We ran r2SCAN meta-GGA on Ga1 S3 Y4 (#139) and found that its principal component of the electric field gradient at the gallium site is -2.03 ×10²¹ V/m², its (V_xx − V_yy)/V_zz at the Ga site is 0.00, its absolute value of the nuclear quadrupole coupling constant of gallium is 8.39 MHz and its highest ν_NQR(Ga) is 4.20 MHz.

We ran r2SCAN+U on Bi1 Cu2 Hg1 La1 O10 Sr3 (#1) and found that its principal component of the electric field gradient at the lanthanum site is -4.45 ×10²¹ V/m², its (V_xx − V_yy)/V_zz at the La site is 0.13, its absolute value of the nuclear quadrupole coupling constant of lanthanum is 22.2 MHz, its highest ν_NQR(La) is 4.75 MHz, its principal component of the electric field gradient at the bismuth site is -43.2 ×10²¹ V/m² and its (V_xx − V_yy)/V_zz at the Bi site is 0.57.

When N1 Zn2 Zr4 (#227) is calculated with r2SCAN meta-GGA, the principal component of the electric field gradient at the zinc site is 3.59 ×10²¹ V/m², the (V_xx − V_yy)/V_zz at the Zn site is 0.00, the absolute value of the nuclear quadrupole coupling constant of zinc is 10.6 MHz, the highest ν_NQR(Zn) is 3.18 MHz, the principal component of the electric field gradient at the nitrogen site is 0.19 ×10²¹ V/m² and the (V_xx − V_yy)/V_zz at the N site is 0.00.

We ran r2SCAN meta-GGA on LaZr2F11 (Ibam) and found that its principal component of the electric field gradient at the lanthanum site is 8.19 ×10²¹ V/m², its (V_xx − V_yy)/V_zz at the La site is 0.37, its absolute value of the nuclear quadrupole coupling constant of lanthanum is 40.8 MHz, its highest ν_NQR(La) is 8.63 MHz, its principal component of the electric field gradient at the zirconium site is -6.41 ×10²¹ V/m² and its (V_xx − V_yy)/V_zz at the Zr site is 0.36.

We ran r2SCAN+rVV10 on Rb2LiCaCl5 (Cmc21) and found that its principal component of the electric field gradient at the lithium site is 0.139 ×10²¹ V/m², its (V_xx − V_yy)/V_zz at the Li site is 0.45, its absolute value of the nuclear quadrupole coupling constant of lithium is 0.134 MHz, its highest ν_NQR(Li) is 0.069 MHz, its principal component of the electric field gradient at the calcium site is 1.77 ×10²¹ V/m² and its (V_xx − V_yy)/V_zz at the Ca site is 0.87.

When Na3 Sb2 Te6 Y1 (#12) is calculated with r2SCAN+rVV10, the principal component of the electric field gradient at the yttrium site is 0.90 ×10²¹ V/m², the (V_xx − V_yy)/V_zz at the Y site is 0.36, the principal component of the electric field gradient at the antimony site is -0.69 ×10²¹ V/m², the (V_xx − V_yy)/V_zz at the Sb site is 0.03, the absolute value of the nuclear quadrupole coupling constant of antimony is 9.05 MHz and the highest ν_NQR(Sb) is 2.71 MHz.

We ran r2SCAN+rVV10 on Rb5GeP3 (Pnma) and found that its principal component of the electric field gradient at the germanium site is 15.3 ×10²¹ V/m², its (V_xx − V_yy)/V_zz at the Ge site is 0.06, its absolute value of the nuclear quadrupole coupling constant of germanium is 72.6 MHz and its highest ν_NQR(Ge) is 12.1 MHz.

When Ca1 Cl6 In1 Np1 (#163) is calculated with r2SCAN+U, the principal component of the electric field gradient at the calcium site is 0.53 ×10²¹ V/m², the (V_xx − V_yy)/V_zz at the Ca site is 0.00, the absolute value of the nuclear quadrupole coupling constant of calcium is 0.523 MHz, the highest ν_NQR(Ca) is 0.112 MHz, the principal component of the electric field gradient at the indium site is 0.159 ×10²¹ V/m² and the (V_xx − V_yy)/V_zz at the In site is 0.00.

We ran r2SCAN meta-GGA on Y7Ge3N2 (Cmmm) and found that its principal component of the electric field gradient at the nitrogen site is -1.80 ×10²¹ V/m², its (V_xx − V_yy)/V_zz at the N site is 0.79, its absolute value of the nuclear quadrupole coupling constant of nitrogen is 0.889 MHz and its highest ν_NQR(N) is 0.842 MHz.

When B6 Ba2 O12 Pb1 (#148) is calculated with r2SCAN meta-GGA, the principal component of the electric field gradient at the boron site is 2.56 ×10²¹ V/m², the (V_xx − V_yy)/V_zz at the B site is 0.62, the absolute value of the nuclear quadrupole coupling constant of boron is 2.51 MHz and the highest ν_NQR(B) is 1.33 MHz.

When Ag2 Pd3 Te8 (#12) is calculated with r2SCAN+rVV10, the principal component of the electric field gradient at the silver site is 4.15 ×10²¹ V/m² and the (V_xx − V_yy)/V_zz at the Ag site is 0.10.

When Au2 Ca2 Ga1 (#71) is calculated with r2SCAN meta-GGA, the principal component of the electric field gradient at the calcium site is 1.33 ×10²¹ V/m², the (V_xx − V_yy)/V_zz at the Ca site is 0.82, the absolute value of the nuclear quadrupole coupling constant of calcium is 1.31 MHz, the highest ν_NQR(Ca) is 0.261 MHz, the principal component of the electric field gradient at the gallium site is 1.84 ×10²¹ V/m² and the (V_xx − V_yy)/V_zz at the Ga site is 0.83.

When Ga1 Ge1 Ir2 Mn2 Ti2 (#115) is calculated with r2SCAN meta-GGA, the principal component of the electric field gradient at the manganese site is 2.70 ×10²¹ V/m², the (V_xx − V_yy)/V_zz at the Mn site is 0.31, the absolute value of the nuclear quadrupole coupling constant of manganese is 21.5 MHz, the highest ν_NQR(Mn) is 6.33 MHz, the principal component of the electric field gradient at the gallium site is 2.25 ×10²¹ V/m² and the (V_xx − V_yy)/V_zz at the Ga site is 0.00.

When Bi3 Cu1 O6 (#10) is calculated with r2SCAN meta-GGA, the principal component of the electric field gradient at the copper site is -10.3 ×10²¹ V/m², the (V_xx − V_yy)/V_zz at the Cu site is 0.02, the absolute value of the nuclear quadrupole coupling constant of copper is 55.1 MHz and the highest ν_NQR(Cu) is 27.5 MHz.

We ran r2SCAN+U on Fe3 Mg1 O8 Zn2 (#166) and found that its principal component of the electric field gradient at the magnesium site is -0.55 ×10²¹ V/m², its (V_xx − V_yy)/V_zz at the Mg site is 0.00, its absolute value of the nuclear quadrupole coupling constant of magnesium is 2.64 MHz, its highest ν_NQR(Mg) is 0.793 MHz, its principal component of the electric field gradient at the zinc site is 0.33 ×10²¹ V/m² and its (V_xx − V_yy)/V_zz at the Zn site is 0.00.

We ran r2SCAN+rVV10 on Cu1 Pt2 Te4 (#65) and found that its principal component of the electric field gradient at the copper site is -2.06 ×10²¹ V/m², its (V_xx − V_yy)/V_zz at the Cu site is 0.21, its absolute value of the nuclear quadrupole coupling constant of copper is 10.9 MHz and its highest ν_NQR(Cu) is 5.51 MHz.